Calculated properties

CdZn3SeTe3 (space group P3m1, No. 156), at 4.5 GPa; r2SCAN meta-GGA; lowest zone-center optical phonon frequency (negative if imaginary) 22.44 1/cm
ZrTaSi2 (space group P2_1/m, No. 11); PET-MAD-S 1.6 (machine-learned potential); lowest zone-center optical phonon frequency (negative if imaginary) 110.5 1/cm
BiRuO3 (space group R3m); MACE-MPA-0 (machine-learned potential); lowest zone-center optical phonon frequency (negative if imaginary) 80.46 1/cm
Sc2SrSnO6 (space group R3, No. 146); MACE-MPA-0 (machine-learned potential); lowest zone-center optical phonon frequency (negative if imaginary) 116.2 1/cm
TaSbO5 (space group Cmmm, No. 65); DFT (PBEsol); lowest zone-center optical phonon frequency (negative if imaginary) -217.4 1/cm
wurtzite SiGe (space group P63mc), +1.2% uniaxial strain along [11-20]; DFT (PBEsol); lowest zone-center optical phonon frequency (negative if imaginary) 66.95 1/cm
HfSSe, sheet, +0.8% uniaxial strain along a shortest lattice vector; SevenNet-0 (machine-learned potential); lowest zone-center optical phonon frequency (negative if imaginary) 51.45 1/cm
AlGa2BN4 (space group Pm); MACE-MPA-0 (machine-learned potential); lowest zone-center optical phonon frequency (negative if imaginary) -195.7 1/cm
ScGaN2 (space group P4/mmm, No. 123); DFT (PBEsol); lowest zone-center optical phonon frequency (negative if imaginary) 100.4 1/cm
WCoSi2 (space group P4/mmm, No. 123); DFT (PBE); lowest zone-center optical phonon frequency (negative if imaginary) 115.6 1/cm
Sc4GaN5 (space group R-3m, No. 166), on the lattice of Sc4InN5; DFT (PBEsol); lowest zone-center optical phonon frequency (negative if imaginary) 75.26 1/cm
2H-ZnS; DFT (PBEsol); lowest zone-center optical phonon frequency (negative if imaginary) 65.12 1/cm; mean electronic dielectric constant ε∞ 5.991 [experiment: ZnS (cubic, F-43m): electronic permittivity = 5.13]
Sc2ZnSnO6 (space group P-6m2, No. 187); rigid-ion Morse (force field); lowest zone-center optical phonon frequency (negative if imaginary) 65.79 1/cm
MgSe2 (space group I4/mmm, No. 139); PBE+D3(BJ); lowest zone-center optical phonon frequency (negative if imaginary) -107.0 1/cm
TiRh3 (space group Pm-3m); PET-OMat-S (machine-learned potential); lowest zone-center optical phonon frequency (negative if imaginary) 161.5 1/cm
CoNiAu2Sn4 (space group C2/m, No. 12); WC; lowest zone-center optical phonon frequency (negative if imaginary) 54.90 1/cm